Calculated properties

* ilmenite-type ZnGeO3: HSE06 computed bandgap energy 4.37 eV
* triclinic Ba3Ni6V2O8(AsO4)4 (space group P1): r2SCAN+U largest atom-resolved magnetic moment 1.71 μB, spontaneous magnetization 0.00 T, ferromagnetic stabilization energy relative to the lowest competing magnetic order -5 meV per magnetic atom
* orthorhombic SrCaBN2F (space group Pnma): r2SCAN density ρ 3.47 g cm⁻³, formation energy with respect to competing phases 0 meV atom⁻¹, atomisation energy per atom 5.49 eV/atom
* monoclinic AgPt2SeS2 (space group C2/m): HSE06 computed bandgap energy 0.59 eV
* TiMnFe2Ni4Sb4 (space group P-42m), (110) surface: r2SCAN (remark: on the Ni side of (110), N next to Ti, H to Ni and Ti) r2SCAN activation energy for dissociation of adsorbed NH3 0.92 eV, r2SCAN transition-state energy for NH3 dissociation -0.41 eV
* TiVTe2 (space group P-3m1): r2SCAN+rVV10 computed direct gap Eg^dir 0.48 eV
* monoclinic LaBi3S8 (space group Cm): vdW-DF-cx ΔEf -0.73 eV/atom
* monoclinic BaTh2N3 (space group C2/m): r2SCAN bulk modulus K 124 GPa
* rhombohedral Cu7HgTeI7 (space group R3m): r2SCAN density ρ 6.04 g cm⁻³, formation energy with respect to competing phases 50 meV atom⁻¹, atomisation energy per atom 2.60 eV/atom
* cubic KBF4 (space group Ia-3d): r2SCAN ΔEf -3.19 eV/atom; vs observed: KBF4 (Pnma): formation enthalpy = -1882 kJ/mol (298 K)
* hexagonal KThPt4 (space group P6/mmm): r2SCAN elastic shear modulus 13 GPa, tensile modulus 35 GPa
* Pt3Si (space group I-4): r2SCAN atomic volume 14.7 Å^3/atom
* monoclinic MgSb6 (space group C2/m): r2SCAN+rVV10 density ρ 4.94 g cm⁻³, formation energy with respect to competing phases 171 meV atom⁻¹, atomisation energy per atom 2.60 eV/atom
* rhombohedral RbAcS2 (space group R-3m): r2SCAN+rVV10 elastic shear modulus 22 GPa, tensile modulus 56 GPa
* rhombohedral Ca3Ge2S2 (space group R-3m): HSE06 computed direct gap Eg^dir 0.97 eV, computed band gap including spin-orbit coupling 0.68 eV
* rhombohedral Gd13Sc3O24 (space group R-3): r2SCAN ΔEf -3.72 eV/atom
* monoclinic Mo2Tc2C3 (space group C2/m): r2SCAN elastic shear modulus 92 GPa, tensile modulus 241 GPa
* tetragonal AgIn2AlSb2Te2 (space group P-4m2): r2SCAN+rVV10 bulk modulus K 48 GPa
* orthorhombic ordered TiGe1.5Si0.5 (space group C222_1): r2SCAN atomic volume 15.3 Å^3/atom
* Ca3MoO6 (space group R-3): r2SCAN net spin moment 0.00 μ_B/atom
* P-Cu2WS4: r2SCAN density ρ 4.57 g cm⁻³, atomisation energy per atom 4.48 eV/atom
* PrPd3Be2 (space group Pnma): r2SCAN elastic shear modulus 27 GPa, tensile modulus 76 GPa
* rhombohedral TlRhTe2 (space group R-3m): r2SCAN+rVV10 density ρ 8.89 g cm⁻³, formation energy with respect to competing phases 49 meV atom⁻¹, atomisation energy per atom 3.66 eV/atom, DOS at the Fermi level 0.53 per eV per atom
* Ti6RhGa (space group Pm-3): r2SCAN ΔEf -0.39 eV/atom